Compound	Space group	Method	Result
YBiCr2O8	F222	r2SCAN+U	Curie temperature 59 K; mean field temperature 81 K; Curie Weiss temperature 80 K; magnon bandwidth 77 meV; spin wave stiffness 159 meV Å²; exchange stiffness 0.78 pJ/m
Pd7GaP2Te2	I4/mmm, no. 139	DFT (r2SCAN)	formation energy -0.46 eV per atom